Simulation summary

gas-phase reaction SbH2(OiPr) → SbH + iPrOH | transition-state theory on ωB97M-V//PBE0-D3(BJ) (remark: not checked against measurements; the products need a change of spin) | log10(k∞/s⁻¹) at 200 °C: -8.4 | log10(k∞/s⁻¹) at 300 °C: -4.6 | log10(k∞/s⁻¹) at 400 °C: -1.9